crystal  symmetry  method  remark  result
SrCd2Br6  Pbcn, orthorhombic  r2SCAN  or more  hole mass in the heaviest direction 50 mₑ
CdTe–MgTe alloy (8% MgTe) doped with Li to 10^17 cm⁻³ and grown at 750 °C at anion share 1  -  VASP (PBEsol)  -  log10 of the holes per cm³ 17.83; acceptor level 0.0624 eV; supersaturation -0.924 eV